ZnPt in Pmmn
functional: SG4
density of states within about 0.4 eV of the Fermi level: 0.331 states/eV per atom

InCuRhNb in F$\bar{4}$3m, (110) face, t$_{film}$ = 4.4 Å
functional: r2SCAN
work function: 4.31 eV

Zn$_4$CuCa$_2$Ge$_3$ in C222
functional: HSE06
density of states within about 0.4 eV of the Fermi level: 0.214 states/eV per atom

MoCo2Al in P4/mmm
functional: HSE06
calculated band gap: 0.00 eV

Ge$_6$S$_3$SeTe$_2$ in P1, neutral S vacancy (5-fold site), 24-atom simulation cell
functional: r2SCAN
calculated widest gap near the Fermi level: 0.222 eV
calculated gap between filled and empty levels: 0.222 eV

GeTe2 in I-42d, (110) surface, 8.3 Å film
functional: SCAN
calculated smallest direct gap: 0.223 eV

Au$_2$SrSiSe$_4$ in I222, (100) face, t$_{film}$ = 6.6 Å
functional: HISS
electron affinity: 3.00 eV

ZnRh$_2$Y$_2$ in C2/c, (100) face, t$_{film}$ = 9.5 Å
functional: HSEsol
calculated band gap: 0.00 eV